Calculated properties

Crystal  System  Method  Remark  Result
4-atom copper nucleus on the clean AlN(10-10) surface  unreacted with the surface  DFT (PBEsol)  the same calculation in r2SCAN+rVV10 missed its lab check; the flat form isn't level  energy of the heaped or upright form less the flat-lying form 0.50 eV
Al on Ga's site with added H near the interface of amorphous SiO2 on amorphous InGaZnO4  6.4 Å into the amorphous InGaZnO4 from interface 1  HISS  one site in one model; not checked against measurements  binding energy (positive if bound) relative to a free H atom (Fermi level at the VBM of amorphous InGaZnO4) 6.11 eV; binding energy (positive if bound) relative to a free H atom (Fermi level at mid-gap of amorphous InGaZnO4) 4.33 eV; binding energy (positive if bound) relative to a free H atom (Fermi level at the CBM of amorphous InGaZnO4) 2.55 eV